DFT results

SnSe3 (P21/m, monoclinic), (1 0 0) surface plane, 5.6 Å film | MS1 | electron affinity 4.28 eV
In2STe2 (Imm2, orthorhombic), (1 0 0) surface plane, 6.5 Å film | PBEsol | electron affinity 4.30 eV
Tl5InS4 (C2/m, monoclinic), atomically thin sheet, 1 layer | HLE17 | electron affinity 3.93 eV
ordered AlP0.25As0.25Sb0.5 (P3m1, trigonal), (11-20) surface plane, 6.2 Å film | HSE06 | electron affinity 4.30 eV
Pb2CdTe3 (Immm, orthorhombic), (0 0 1) surface plane, 13.2 Å film | r2SCAN | electron affinity 3.86 eV
ScCuSnS3 (Cmc21, orthorhombic), (1 1 0) surface plane, 3.6 Å film | TM | electron affinity 3.43 eV
ordered Mg0.5Zn0.5SiO3 (C2/c, monoclinic), (0 0 1) surface plane, 7.4 Å film | PBEsol | electron affinity 3.75 eV
PdN2O6, atomically thin sheet | SCAN | electron affinity 5.34 eV
AgIn2Te3I (Cm, monoclinic), (0 1 0) surface plane, 4.4 Å film | PBEsol | electron affinity 3.75 eV
Sb6SeTe8 (C2/m, monoclinic), atomically thin sheet, 2 layers | TASK | electron affinity 3.78 eV
LiAgMoO4 (I-4, tetragonal), (1 0 0) surface plane, 5.0 Å film | HSEsol | electron affinity 3.55 eV
Cd3Hg2Se2Te3 (Cm), (010) surface, 9.0 Å film | HSEsol | electron affinity 4.13 eV
Te2As2Se, atomically thin sheet | HISS | electron affinity 4.00 eV
GaAl2Sb3 (Cc, monoclinic), (0 1 0) surface plane, 19.5 Å film | HSE06 | electron affinity 3.94 eV
indium(II) telluride (R-3m, rhombohedral), atomically thin sheet, 3 layers | r²SCAN+D4+SOC | electron affinity 4.04 eV
La2ZnCrO6 (R-3), (11-20) surface, 11.1 Å film | HSEsol | electron affinity 4.34 eV
ordered In0.25Al0.75N (R3m, rhombohedral), (11-20) surface plane, 4.8 Å film | HSEsol+SOC | electron affinity 3.74 eV
ordered Cd0.2Zn0.8Se0.8Te0.2 (R3m, rhombohedral), (11-20) surface plane, 8.2 Å film | HSE06 | electron affinity 3.56 eV
lithia (P42/mnm, tetragonal), (0 0 1) surface plane, 9.2 Å film | PBEsol | electron affinity 1.80 eV
K2S3 (Cmc21), (100) surface, 10.8 Å film | LDA | electron affinity 3.21 eV
Cs2ReFBr5 (I4mm), (100) surface, 3.7 Å film | HSE06 (remark: not the ground state) | electron affinity 3.45 eV
SrCuSb (P63/mmc, hexagonal), (11-20) surface plane, 4.5 Å film | r2SCAN | electron affinity 2.58 eV
Pb4GeSe5 (I4, tetragonal), (1 1 0) surface plane, 13.4 Å film | HSE06 | electron affinity 3.20 eV
PdAgO2 (C2/m, monoclinic), (1 0 0) surface plane, 11.5 Å film | WC | electron affinity 3.90 eV
Zr4SnSe10, atomically thin sheet | LDA | electron affinity 5.67 eV
In4GaAs5 (R3m), (11-20) surface, 4.2 Å film | PBEsol | electron affinity 3.65 eV
KNaZnSe2 (C2/c, monoclinic), (0 0 1) surface plane, 5.4 Å film | HSE12s | electron affinity 2.33 eV
Ce2N2Se (P-3m1), (11-20) surface, 7.8 Å film | r2SCAN | electron affinity 3.15 eV
Li2PtBr6 (P-31m, trigonal), atomically thin sheet, 1 layer | r²SCAN+D3(BJ) | electron affinity 5.16 eV
iron(II) pyrophosphate, (010)-oriented film, about 12 Å thick, with Sn for the outermost Fe | r2SCAN | electron affinity 3.19 eV
Ga5NAs4 (Imm2, orthorhombic), (1 0 0) surface plane, 7.7 Å film | HISS (remark: doubtful: this k-mesh is coarse for a metal) | electron affinity 3.63 eV
Rb2VF2Br4 (I4/mmm, tetragonal), (1 0 1) surface plane, 11.6 Å film | r2SCAN | electron affinity 5.30 eV